Simulation summary

An Al atom (bonded to 4 O at 1.76 to 1.95 Å and 1 Zr at 3.20 Å; 1.8 Å from the defect's centre; 1.0 Å into the amorphous Al2O3 from the interface) at an O vacancy (charge +1; spin moment 1 μB; 0.5 Å into the amorphous Al2O3 from the interface) in a stack of amorphous ZrO2 film on amorphous Al2O3 was studied in PBEsol ΔSCF on HSE06 geometries (remark: atoms' shifts narrowly missed their lab check; one small model of the interface; includes a move of the unpaired electrons, which photoemission may not show; the frozen core made Al's shifts 12% off in test molecules), where its Al 2p ΔBE, final-state part (with defect minus without, same atom) equals -0.53 eV.